PBEsol run on Cd5Li4 in I4/mmm (remark: doubtful) finished: density of states within about 0.2 eV of the Fermi energy = 0.291 states/eV per atom
PBEsol run on zircon LuO4V, (001) plane strained biaxially by +1.5% finished: CBM effective mass = 1.11 m_0